Computed values

compound, system, method, remark, relative energy (wurtzite phase = 0) [meV per formula unit]
layered hexagonal (held flat) Ga0.75Sc0.25N with Y on 12.5% of the cation sites, "stress-free, one quasi-random Ga30Sc12Y6N48 cell", LDA, not checked against measurements, 168.1
"layered hexagonal AlN co-doped with 4.17 cat% Mg and 4.17 cat% Zr, held flat", "stress-free, Al44Mg2Zr2N48 SQS supercell, one configuration", LDA, not checked against measurements, 144.7
cubic (zinc blende) AlN with 8.33% cation substitution by Zn and 8.33% anion substitution by O, "stress-free, Al44Zn4N44O4 SQS supercell, one configuration", PBEsol, not checked against measurements, 33.0
zinc blende ZnO, stress-free, RPA@r2SCAN on r2SCAN+rVV10 geometries, not checked against measurements, 25.6